HSE06 with spin-orbit coupling predicts that K<sub>8</sub>Sr<sub>4</sub>Hg<sub>4</sub>BiSb<sub>3</sub>As<sub>4</sub> (Pm, no. 6) has a spin splitting at the conduction edge in HSE06 of 46 meV, a band gap with spin-orbit coupling in HSE06 of 0.19 eV, a spin splitting at the valence edge in HSE06 of 32 meV and a linear coefficient of the conduction edge's spin splitting in HSE06 of 1.90 eV Å.
HSE06 gives L-antimony(III) oxide fluoride an energy of formation of -1.79 eV/atom.
r2SCAN+rVV10 predicts that Bi<sub>12</sub>PtIr<sub>15</sub>Sb<sub>5</sub>S<sub>15</sub> (R3, no. 146) has a shear modulus of 84 GPa and a Young's modulus of 210 GPa.
G₀W₀@r2SCAN predicts that Si<sub>3</sub>H<sub>4</sub> (I-42d, no. 122) has a least direct gap by G0W0 from r2SCAN of 5.16 eV and an excess of the least direct gap over the band gap by G0W0 from r2SCAN of 0.14 eV.
r2SCAN gives YAl<sub>2</sub>C<sub>2</sub> (P-3m1, no. 164) a shear modulus of 129 GPa and a Young's modulus of 305 GPa.
r2SCAN predicts that NaTaO<sub>2</sub> (P-6m2, no. 187) has a density of 8.98 g/cm³ and a cohesive energy of 6.10 eV/atom.
r2SCAN gives Cs<sub>5</sub>Co<sub>9</sub>CuAs<sub>10</sub> (P-1, no. 2) a density of 5.97 g/cm³, an energy above competing phases of 14 meV/atom, a cohesive energy of 3.50 eV/atom and a states at Fermi level of 0.44 per eV per atom.
r2SCAN+U predicts that aluminum orthovanadate (AlVO<sub>4</sub>) (P3<sub>1</sub>21, no. 152) has a calculated least direct gap of 4.04 eV.